AlAsGa₂Sb₂ in P3m1, trigonal | r2SCAN meta-GGA (remark: doubtful) | elastic stiffness constant C44 32.01 GPa | Poisson's ratio from the Hill-averaged bulk and shear moduli 0.255 | Vickers hardness (empirical model) 5.123 GPa | polycrystalline P-wave velocity 4.560 km/s | S-wave velocity of the polycrystalline material 2.614 km/s | Debye temperature derived from elastic moduli 288.1 K
BiKO₆Ru₂ in Imm2, orthorhombic, uniaxial strain ε = -1.5% along [001] | vdW-DF-C09 | average DOS within approximately ±0.2 eV of the Fermi level 0.607 states/eV per atom | spin polarization P close to the Fermi level -15.41 % | maximum spin magnetic moment on a single atom 1.033 μ_B
ScNbSe4 in P-6m2 | PBE+D3(BJ) | formation energy from the elements -0.92 eV/atom
Ca₂O₈P₂Sr in R-3m, rhombohedral | vdW-DF-cx | electron band mass 1.52 m₀
ordered W₀.₂₅Mo₀.₇₅Te₂ in Pm, monoclinic, uniaxial strain ε = +2% along [010] | PBE+D3(BJ) | longest center-to-vertex distance in the Mo coordination polyhedron 2.876 Å | strain averaged over the two transverse directions -0.519 %
K4PtNi in R-3m, +2% uniaxial strain along [1-100] | DFT (PBEsol) | strain energy 0.558 meV/atom | uniaxial stress (tension positive) 0.266 GPa
GeZrO3 in Amm2 | DFT (PBEsol) (remark: without LO-TO splitting) | highest-frequency Γ mode without LO–TO splitting 616 cm⁻¹
AlGaO3 in Pnma | r2SCAN meta-GGA | mass per unit volume 5.182 g/cm3 | average distance from each atom to its closest neighbor 1.830 Å | cell length a 4.925 Å | length of lattice vector b 7.704 Å | unit-cell edge length c 4.888 Å | mean distance between the aluminum site and the 6 closest atoms 2.097 Å
CoNbRu₂ in P4/mmm, tetragonal | DFT (PBEsol) | ρ0λ averaged over transport directions 5.628 10⁻¹⁶ Ω m² | ab-plane ρ × λ 5.506 10⁻¹⁶ Ω m² | product of resistivity and electron mean free path along the c direction 5.891 10⁻¹⁶ Ω m² | Poisson's ratio from the Hill-averaged bulk and shear moduli 0.296 | polycrystalline P-wave velocity 6.500 km/s | S-wave velocity of the polycrystalline material 3.496 km/s
AgMo₂Pt in Pmm2, orthorhombic | EAM (force field) | volume 16.7 Å^3/atom
PtS₄Zr in P2/m, monoclinic, +0.8% (100) biaxial strain | r²SCAN+D3(BJ)-ATM | strain energy 1.219 meV/atom | average in-plane stress (tensile positive) 1.157 GPa
CHfNbSi in R3m, rhombohedral | DFT (PBE) | volume 15.0 Å^3/atom